Task: estimate the DD-RSH-CAM result for a vacant F site (Va_F) in B3 F1 Mg5 O9 (Pnma, orthorhombic).
Answer: trap level Et − Ev (+1/0) 6.41 eV, trap depth Ec − Et (+1/0) 3.44 eV, trap level Et − Ev (0/-1) 7.55 eV and trap depth Ec − Et (0/-1) 2.30 eV

Task: estimate the DFT (r2SCAN) result for interstitial Sb diffusion in boron nitride (P63/mmc, hexagonal) (hexagonal, charge state +1, unpaired electrons: 2).
Answer: Em in the (0 0 1) plane 0.01 eV

Q: What does r2SCAN with HSE06 band edges give for antisite Mg on the Ba sublattice (Mg_Ba) in barium magnesium carbonate (R-3, rhombohedral) (remark: further charges may be stable)?
A: The number of unpaired spins in charge state +1 is 1 and the number of unpaired spins in charge state 0 is 0.00.

Q: What does r2SCAN+rVV10 with HSE06 band edges give for F replacing O (F_O) in Bi1 H1 O6 Se2 (Cc, monoclinic) (site 4a at 0.22 0.33 0.62, in the growth that favours it most) (remark: further charges may be stable)?
A: The energy of formation for net charge +1 with the electron chemical potential at the VBM is -1.25 eV, the energy of formation for net charge 0 with the electron chemical potential at the VBM is 1.36 eV and the energy of formation for net charge -1 with the electron chemical potential at the VBM is 3.90 eV.

Task: estimate the DFT (r2SCAN) result for the (100) surface of NbSiAs (P4/nmm) (ending in NbSiAs over NbSiAs).
Answer: surface energy σ 2.0 J/m2

Task: estimate the r2SCAN with HSE06 band edges result for hexagonal InGaO3.
Answer: p-type pinning level above the valence band edge 1.22 eV and n-type pinning energy below the conduction band minimum -1.59 eV

Task: estimate the DFT (r2SCAN) result for Cu3 N5 Sr6 (P42mc, tetragonal).
Answer: formation enthalpy -0.6 eV atom⁻¹

Q: What does hybrid DFT (HSE06) give for the H–Sc complex (H_i–Sc_Hf) in ordered Hf0.5Zr0.5O2 (Pc, monoclinic) (an ordered alloy)?
A: The binding energy (isolated defects minus complex) for Fermi level in the middle of the gap is 0.40 eV, the binding energy (isolated defects minus complex) for Fermi level at the conduction band minimum is -0.01 eV and the binding energy (isolated defects minus complex) for neutral defects is 4.95 eV.